First-principles data

Calculations on CsTlTcFCl5 in P4_2mc, tetragonal with PBEsol yield a DOS within ~0.4 eV of EF of 0.870 states/eV per atom, a highest Γ-point phonon frequency of the simulation cell of 535.8 cm^-1 and a total-energy difference E − E(ordered Imm2) of -3.250 meV atom⁻¹. Calculations on HgHF in P4/nmm, tetragonal with r²SCAN yield an atomic volume of 12.2 A^3/atom.